crystal	system	functional	remark	result
heterostructure of monolayer SnSe2 on polar monolayer CuInP2Se6	√3×√3 on 1×1 cells, rotated by 30°, the polar layer strained to fit, as the polar layer's dipole switches from away from SnSe2 to toward it	HSE06-D3(BJ) on r2SCAN+rVV10 geometries	not checked against measurements; probably too large, from the D3 term	(E_final − E_initial)/A -2.47 meV/Å^2
monolayer H-MoTe2 on a polar monolayer of CuInP2S6	√3×√3 on 1×1 cells, rotated by 30°, the polar layer strained to fit, as the polar layer's dipole switches from away from H-MoTe2 to toward it	r2SCAN+rVV10	not checked against measurements	(E_final − E_initial)/A -2.02 meV/Å^2; change in electrostatic potential difference (top vacuum minus bottom vacuum) 1.071 V; change in the conduction band offset (H-MoTe2's edge minus the polar layer's) -0.639 eV; change in the mean electrostatic potential at H-MoTe2's atoms relative to the polar layer's 0.589 V
vertical heterostructure of one BN monolayer on one polar α-In2Se3-type Al2Se3 monolayer	√7×√7 on √3×√3 cells, rotated by 11°, the polar layer strained to fit, as the polar layer's dipole switches from away from BN to toward it	r2SCAN+rVV10	not checked against measurements	(E_final − E_initial)/A 0.35 meV/Å^2; change in electrostatic potential difference (top vacuum minus bottom vacuum) 3.752 V; atom-averaged electrostatic potential shift, BN minus polar layer 1.863 V
vertical heterostructure of one HfS2 monolayer on one polar α-In2Se3-type Ga2S3 monolayer	(1×1) on (1×1), polar sheet strained to be commensurate, on flipping its out-of-plane polarisation from away to towards HfS2	r2SCAN+rVV10	not checked against measurements	(E_final − E_initial)/A 0.51 meV/Å^2; change in electrostatic potential difference (top vacuum minus bottom vacuum) 3.081 V; change in valence band alignment (VBM of HfS2 referenced to the polar layer's VBM) -1.509 eV; atom-averaged electrostatic potential shift, HfS2 minus polar layer 1.517 V
vertical heterostructure of one WSe2 monolayer on one polar α-In2Se3-type Ga2Se3 monolayer	2×2 on √3×√3 cells, rotated by 30°, the polar layer strained to fit, as the polar layer's dipole switches from away from WSe2 to toward it	rev-vdW-DF2	not checked against measurements	(E_final − E_initial)/A 1.20 meV/Å^2; change in valence band alignment (VBM of WSe2 referenced to the polar layer's VBM) -0.966 eV; atom-averaged electrostatic potential shift, WSe2 minus polar layer 0.948 V
vertical heterostructure of one SnS2 monolayer on one polar α-In2Se3-type Ga2S3 monolayer	(1×1) on (1×1), polar sheet strained to be commensurate, on flipping its out-of-plane polarisation from away to towards SnS2	rev-vdW-DF2	not checked against measurements	(E_final − E_initial)/A 0.81 meV/Å^2; change in electrostatic potential difference (top vacuum minus bottom vacuum) 2.635 V; change in valence band alignment (VBM of SnS2 referenced to the polar layer's VBM) -1.315 eV; shift in CB offset, SnS2 edge minus polar-layer edge -1.504 eV; atom-averaged electrostatic potential shift, SnS2 minus polar layer 1.274 V
vertical heterostructure of one BN monolayer on one polar α-In2Se3-type In2Te3 monolayer	√3×√3 on 1×1 cells, rotated by 30°, the polar layer strained to fit, as the polar layer's dipole switches from away from BN to toward it	r2SCAN+rVV10	not checked against measurements	(E_final − E_initial)/A 0.40 meV/Å^2; change in electrostatic potential difference (top vacuum minus bottom vacuum) 1.972 V; atom-averaged electrostatic potential shift, BN minus polar layer 0.968 V
vertical heterostructure of one MoS2 monolayer on one polar α-In2Se3-type Ga2S3 monolayer	2×2 on √3×√3 cells, rotated by 30°, the polar layer strained to fit, as the polar layer's dipole switches from away from MoS2 to toward it	HSE06-D3(BJ) on r2SCAN+rVV10 geometries	not checked against measurements	(E_final − E_initial)/A 0.58 meV/Å^2; change in electrostatic potential difference (top vacuum minus bottom vacuum) 3.164 V